Stillinger-Weber (force field) gives monoclinic CdS₂SeTeZn₃ (Cm) (+1.5% biaxial strain parallel to (001), zero out-of-plane strain) an elastic strain energy of 5.784 meV/atom and a mean in-plane normal stress in the tension-positive convention of 2.504 GPa.
CHGNet 0.3.0 (machine-learned potential) predicts that monoclinic S₂SeTi₃ (Cm) (uniaxial [100] strain of +1.6%, laterally clamped) has an elastic strain energy of 1.909 meV/atom and a uniaxial stress (tension positive) of 2.517 GPa.
SevenNet-l3i5 (machine-learned potential) predicts that orthorhombic cesium lithium vanadium oxide Cs₂LiVO₄ (Cmc2₁) (+2% biaxial strain parallel to (001), zero out-of-plane strain) has an elastic strain energy of 2.845 meV/atom and a mean in-plane normal stress in the tension-positive convention of 1.079 GPa.
GFN1-xTB (tight binding) gives tetragonal Pb₅SSeTe₃ (I4mm) (-1.6% uniaxial deformation along [001]) an elastic strain energy of 5.151 meV/atom and a uniaxial stress (tension positive) of -4.357 GPa.
revPBE gives a sheet of InGaSe2 (+2% uniaxial strain along a shortest lattice vector) an elastic strain energy of 2.104 meV/atom and a uniaxial stress (tension positive) of 0.969 N/m.
MACE-MPA-0 (machine-learned potential) gives sinoite (disilicon dinitride oxide) (+3.6% biaxial strain parallel to (010), zero out-of-plane strain) an elastic strain energy of 36.91 meV/atom and a mean in-plane normal stress in the tension-positive convention of 12.92 GPa.
PBEsol gives orthorhombic ordered Hf₀.₂₅Zr₀.₇₅O₂ (Pmm2) (-1% equibiaxial strain in (001)) an elastic strain energy of 4.338 meV/atom and a mean in-plane normal stress in the tension-positive convention of -5.976 GPa.
PBE predicts that a freestanding sheet of tungsten diselenide (isotropic in-plane strain of -1%) has an elastic strain energy of 3.328 meV/atom and an average in-plane stress (tensile positive) of -1.487 N/m.
LDA predicts that monoclinic magnesium zinc oxide MgZn₂O₃ (Cm) (+1.6% biaxial strain parallel to (001), zero out-of-plane strain) (remark: doubtful) has an elastic strain energy of 5.721 meV/atom.
PET-MAD-S 1.6 (machine-learned potential) predicts that orthorhombic Hf₂O₁₆Si₄SnZr (Immm) (-3.6% equibiaxial strain in (001)) has an elastic strain energy of 41.31 meV/atom and a mean in-plane normal stress in the tension-positive convention of -19.15 GPa.
MACE-MPA-0 (machine-learned potential) predicts that OsSi (Pm-3m) (+4.5% shear strain between [110] and [001]) has an elastic strain energy of 5.531 meV/atom and a shear stress component of 3.134 GPa.
PET-OMAD-S (machine-learned potential) gives monoclinic ordered Ge₀.₇₅Si₁.₂₅C (Pm) (+1.6% equibiaxial strain in (100)) an elastic strain energy of 4.208 meV/atom and a mean in-plane normal stress in the tension-positive convention of 3.084 GPa.
PBE gives rhombohedral B₂GeO₆Pb (R3̄) (-1.5% biaxial strain parallel to (0001), zero out-of-plane strain) (remark: doubtful) an elastic strain energy of 6.388 meV/atom.
PET-OMat-S (machine-learned potential) gives orthorhombic iron cobalt telluride FeCoTe₂ (Imm2) (-1.2% equibiaxial strain in (001)) an elastic strain energy of 2.000 meV/atom and a mean in-plane normal stress in the tension-positive convention of -1.580 GPa.
MACE-MPA-0 (machine-learned potential) predicts that hexagonal C₂SiV (P6₃mc) (-0.75% uniaxial deformation along [11̄00]) has an elastic strain energy of 0.455 meV/atom and a uniaxial stress (tension positive) of -1.704 GPa.
PET-OMAD-S (machine-learned potential) predicts that tetragonal Rh-Au-Pb compound RhAuPb₄ (I422) (uniaxial [110] strain of +1.6%, laterally clamped) has an elastic strain energy of 1.844 meV/atom and a uniaxial stress (tension positive) of 1.543 GPa.
CHGNet 0.3.0 (machine-learned potential) gives cubic Mn-Ga compound MnGa₄ (Im3̄m) (-2% uniaxial deformation along [110]) an elastic strain energy of 1.031 meV/atom and a uniaxial stress (tension positive) of -1.044 GPa.
PBEsol predicts that cubic BaHfO₆SnSr (F4̄3m) (-0.75% uniaxial deformation along [110]) has an elastic strain energy of 0.635 meV/atom and a uniaxial stress (tension positive) of -1.790 GPa.
PBE gives a freestanding sheet of MoSTe (isotropic in-plane strain of +1%) an elastic strain energy of 2.337 meV/atom and an average in-plane stress (tensile positive) of 1.236 N/m.
PET-OMat-S (machine-learned potential) predicts that tetragonal strontium hafnium titanium oxide Sr₂HfTiO₆ (P4/mmm) (-0.5% uniaxial deformation along [100]) has an elastic strain energy of 0.241 meV/atom and a uniaxial stress (tension positive) of -1.202 GPa.
PBE+D3(BJ) gives trigonal ordered Zr₀.₅Ti₀.₅S₂ (P3̄m1) (-1.2% equibiaxial strain in (0001)) an elastic strain energy of 3.335 meV/atom and a mean in-plane normal stress in the tension-positive convention of -2.106 GPa.
MACE-MPA-0+D3(BJ) (machine-learned potential) predicts that monoclinic ordered Sn₀.₅Ge₀.₅F₄ (C2/m) (+1% uniaxial deformation along [010]) has an elastic strain energy of 0.972 meV/atom and a uniaxial stress (tension positive) of 2.220 GPa.
rev-vdW-DF2 gives trigonal Nb₂Se₅Te₃W₂ (P3m1) (-0.5% equibiaxial strain in (0001)) an elastic strain energy of 0.771 meV/atom and a mean in-plane normal stress in the tension-positive convention of -0.899 GPa.
r2SCAN gives orthorhombic ordered Si₀.₅Ge₀.₅ (Pmna) (-1% equibiaxial strain in (001)) an elastic strain energy of 2.354 meV/atom and a mean in-plane normal stress in the tension-positive convention of -1.687 GPa.